Simulation summary

Task: estimate the HSE06 result for LuTiSbO6 [P312] (cell parameters taken from LuHfSbO6).
Answer: calculated direct gap Eg,dir 4.135 eV

Q: What does HSE06+D3(BJ) give for In4Se3S [R3m] (uniaxial strain ∥ [11-20]: +1%, transverse dimensions constant)?
A: The calculated direct gap Eg,dir is 1.168 eV, the strain energy per atom is 0.650 meV atom⁻¹ and the uniaxial stress σ (positive in tension) is 0.757 GPa.

Q: What does HSE06 give for Sc6GaN7 [Immm]?
A: The calculated direct gap Eg,dir is 1.525 eV.

Task: estimate the HSE06 result for SrLa2S2H4 [I4/mmm].
Answer: calculated direct gap Eg,dir 2.565 eV

Task: estimate the HSE06 result for BeCdSe2 [Cm] (-0.75% biaxial strain in the (010) plane).
Answer: calculated direct gap Eg,dir 2.567 eV

Q: What does HISS give for SnGe2Si2 [Cm]?
A: The calculated direct gap Eg,dir is 1.015 eV and the hole effective mass (harmonic mean over directions) is 0.155 m_e.

Q: What does DD-RSH-CAM give for SrLa2ZrO6 [R3]?
A: The calculated direct gap Eg,dir is 7.335 eV.

Q: What does r2SCAN give for Rb2PdF3Cl [Amm2] (shear strain of +6.75% between the [001] and [010] directions)?
A: The calculated direct gap Eg,dir is 2.018 eV.

Task: estimate the DD-r2SCANH result for MgInAlO4 [Imma].
Answer: calculated direct gap Eg,dir 5.991 eV

Q: What does HSE06+D3(BJ) give for AsTe2 [C2/m]?
A: The calculated direct gap Eg,dir is 0.395 eV.

Task: estimate the DD-PBE0 result for GeHf3O8 [P2/m].
Answer: calculated direct gap Eg,dir 4.672 eV

Task: estimate the r2SCAN+SOC result for Mg2Cd2HgSe5 [Imm2].
Answer: calculated direct gap Eg,dir 1.353 eV